Calculations on Hf$_{Mo}$ in tetragonal CuMoNb$_2$ (space group P4/mmm, No. 123) (1/8 substitution) with r2SCAN meta-GGA yield a density of states within about 0.4 eV of the Fermi level of 0.782 states/eV per atom.
With r2SCAN meta-GGA, we obtain for V$_{Sc}^{0}$ in tetragonal PS$_4$Sc$_4$ (space group I4/m, No. 87) (cell size N$_{atoms}$ = 36) a density of states within about 0.4 eV of the Fermi level of 0.164 states/eV per atom.
Calculations on Mn$_{Fe}$ in tetragonal Co$_3$FeGa$_2$ (space group P4/mmm, No. 123) (1/4 substitution) with DFT (PBEsol) yield a density of states within about 0.4 eV of the Fermi level of 0.557 states/eV per atom, a spin polarisation near the Fermi level of 5.12 %, a net spin moment of the cell of 19.88 μB and a largest spin moment on one atom of 2.942 μB.
With r2SCAN meta-GGA, we obtain for Al$_{Ge}$ (site 9 of 11) in triclinic Ge$_{11}$Sn (space group P1, No. 1) (1/33 substitution) a density of states within about 0.4 eV of the Fermi level of 0.121 states/eV per atom.
Calculations on Fe$_{Ir}$ in rhombohedral Ir$_2$SrZn (space group R$\bar{3}$m, No. 166) (1/16 substitution) with HSEsol yield a density of states within about 0.4 eV of the Fermi level of 0.378 states/eV per atom, a spin polarisation near the Fermi level of 4.87 %, a net spin moment of the cell of 1.539 μB and a largest spin moment on one atom of 3.074 μB.
With r2SCAN meta-GGA, we obtain for Pt$_{Ge}$ in cubic Co$_7$Ge$_6$Hf$_4$ (space group Im$\bar{3}$m, No. 229) (1/12 substitution) a density of states within about 0.4 eV of the Fermi level of 0.440 states/eV per atom.
Calculations on cubic Al$_2$OSc$_6$ (space group Fm$\bar{3}$m, No. 225) with WC yield a density of states within about 0.4 eV of the Fermi level of 0.958 states/eV per atom.
Calculations on W$_{Ta}$ (site 1 of 2) in monoclinic AlMoN$_2$Ta$_2$ (space group P2$_1$/m, No. 11) (1/8 substitution) with rev-vdW-DF2 yield a density of states within about 0.4 eV of the Fermi level of 0.399 states/eV per atom.
With r²SCAN+rVV10, we obtain for Si$_{Ga}$ in cubic GaNb$_6$Pd (space group Pm$\bar{3}$, No. 200) (1/4 substitution) a density of states within about 0.4 eV of the Fermi level of 1.151 states/eV per atom.
Calculations on Ga$_{Al}$ (next to 6 Al and 6 Rh) in hexagonal Al$_5$Rh$_2$ (space group P6$_3$/mmc, No. 194) (1/20 substitution) with mBEEF yield a density of states within about 0.4 eV of the Fermi level of 0.172 states/eV per atom.
With r2SCAN meta-GGA, we obtain for LuPtAl (space group Pnma) a density of states within about 0.4 eV of the Fermi level of 0.432 states/eV per atom.
Calculations on V$_{Pd}^{0}$ in tetragonal Ba$_4$Pd$_2$Pt (space group I$\bar{4}$2d, No. 122) (cell size N$_{atoms}$ = 28) with r2SCAN meta-GGA yield a density of states within about 0.4 eV of the Fermi level of 0.573 states/eV per atom.
With HSE06 hybrid DFT, we obtain for V$_{Al}^{0}$ (site 1 of 2) in triclinic Al$_3$Ba$_2$ (space group P$\bar{1}$, No. 2) (cell size N$_{atoms}$ = 30) a density of states within about 0.4 eV of the Fermi level of 0.492 states/eV per atom.
Calculations on F$_{O}$ in cubic BaHfNbO$_6$Sr (space group F$\bar{4}$3m, No. 216) (1/24 substitution) with r2SCAN meta-GGA yield a density of states within about 0.4 eV of the Fermi level of 0.287 states/eV per atom.
With DFT-LDA, we obtain for V$_{C}^{0}$ in trigonal CTi$_2$ (space group P$\bar{3}$m1, No. 164) (cell size N$_{atoms}$ = 27) a density of states within about 0.4 eV of the Fermi level of 0.954 states/eV per atom.
With OFR2, we obtain for Al$_{Zn}$ in tetragonal RuTi$_2$Zn (space group P4/mmm, No. 123) (1/8 substitution) a density of states within about 0.4 eV of the Fermi level of 0.557 states/eV per atom.
Calculations on cubic AgCuInSc (space group F$\bar{4}$3m, No. 216) with HISS yield a density of states within about 0.4 eV of the Fermi level of 0.256 states/eV per atom.
With r2SCAN meta-GGA, we obtain for Mo$_{Nb}$ (site 2 of 2) in orthorhombic IrNb (space group Pmma, No. 51) (1/12 substitution) a density of states within about 0.4 eV of the Fermi level of 0.783 states/eV per atom.
With DFT (PBEsol), we obtain for V$_{Y}^{0}$ (3-fold site) in orthorhombic Ga$_2$SnY$_5$ (space group Fmmm, No. 69) (cell size N$_{atoms}$ = 32) (remark: doubtful: it relaxed to a cell whose proportions differ from the given one's by over 8%) a density of states within about 0.4 eV of the Fermi level of 0.962 states/eV per atom.
Calculations on monoclinic AuNi$_4$ (space group C2/m, No. 12) with BLYP yield a density of states within about 0.4 eV of the Fermi level of 1.492 states/eV per atom, a spin polarisation near the Fermi level of -58.42 % and a largest spin moment on one atom of 0.596 μB.
With vdW-DF3-opt1, we obtain for Cd$_{Cu}$ in tetragonal AgCu$_2$I$_4$ (space group P$\bar{4}$2m, No. 111) (1/8 substitution) a density of states within about 0.4 eV of the Fermi level of 0.696 states/eV per atom.
With r2SCAN meta-GGA, we obtain for triclinic In$_5$Se$_6$Sn (space group P$\bar{1}$, No. 2) (near configuration) a density of states within about 0.4 eV of the Fermi level of 0.083 states/eV per atom.
With r2SCAN meta-GGA, we obtain for Cd$_{Ga}$ (5-fold site) in orthorhombic Al$_4$Ba$_2$Ga$_3$Zn (space group C222, No. 21) (1/9 substitution) a density of states within about 0.4 eV of the Fermi level of 0.302 states/eV per atom.
Calculations on Ta$_{Nb}^{0}$ in tetragonal NbTa$_5$Ti$_2$ (space group I4/mmm, No. 139) (cell size N$_{atoms}$ = 32) with r2SCAN meta-GGA yield a density of states within about 0.4 eV of the Fermi level of 1.438 states/eV per atom.